## atomic oxygen adsorbed on the Ru(10-15) surface at a cyclopentadienyl precoverage of 1.8 nm⁻², A = 1.69 nm²
optB88-vdW//rev-vdW-DF2 results
remark: the same calculation in rev-vdW-DF2 missed its lab check on clean surfaces; the clean surface's cell may differ in width
E_ads − E_ads(clean surface), positive if weaker: -0.13 eV